Computed values

Crystal, Symmetry, Method, Remark, Energy of mixing from CdZrO3 and CdHfO3 in the R3c structure [meV/atom]
Cd₂HfZrO₆, No. 146, DFT (PBE), doubtful: it includes the strain energy of another functional's geometry, 0.182